First-principles data

Task: estimate the r²SCAN result for HfAsBi in No. 129.
Answer: a 4.103 Å, c 8.527 Å, ρ_calc 10.70 g cm⁻³, average nearest-neighbor distance 2.748 Å and mean As–neighbor distance (5 nearest neighbors) 2.899 Å

Task: estimate the r²SCAN result for Mg2CdZnSe4 in No. 8 (+0.8% biaxial strain in the (001) plane).
Answer: a 15.60 Å, lattice parameter b 4.222 Å, c 7.221 Å, ρ_calc 4.297 g cm⁻³, average nearest-neighbor distance 2.531 Å and shortest Zn–neighbor distance in the first coordination shell 2.477 Å

Task: estimate the r²SCAN result for BaSrGa2Al2 in No. 99.
Answer: a 4.440 Å, c 8.053 Å, ρ_calc 4.375 g cm⁻³, average nearest-neighbor distance 2.912 Å and mean Ga–neighbor distance (4 nearest neighbors) 2.722 Å

Task: estimate the r²SCAN result for Cs3Li2I5 in No. 44.
Answer: a 4.707 Å, lattice parameter b 27.37 Å, c 6.635 Å, ρ_calc 4.069 g cm⁻³ and average nearest-neighbor distance 3.237 Å

Q: What does HSE06 give for CaGa2As2O7 in No. 155?
A: The a is 5.186 Å, the c is 23.73 Å, the ρ_calc is 3.978 g cm⁻³ and the average nearest-neighbor distance is 1.835 Å.

Q: What does HSE06 give for Ag2SnGeBr6 in R3 (-1.5% uniaxial strain along [0001])?
A: The a is 7.513 Å, the c is 20.50 Å, the ρ_calc is 4.407 g cm⁻³, the average nearest-neighbor distance is 2.672 Å, the shortest Br–neighbor distance in the first coordination shell is 2.549 Å and the maximum first-shell Br–neighbour separation r_max is 3.461 Å.

Task: estimate the GGA-PBEsol result for RbTaSCl4 in C2 (+2% biaxial strain in the (010) plane).
Answer: a 11.84 Å, lattice parameter b 5.037 Å, c 7.167 Å, ρ_calc 3.685 g cm⁻³, average nearest-neighbor distance 2.463 Å and shortest Cl–neighbor distance in the first coordination shell 2.364 Å

Q: What does r²SCAN give for Al2SiSe in No. 122?
A: The a is 5.703 Å, the c is 11.53 Å, the ρ_calc is 2.853 g cm⁻³, the average nearest-neighbor distance is 2.447 Å and the mean Si–neighbor distance (4 nearest neighbors) is 2.414 Å.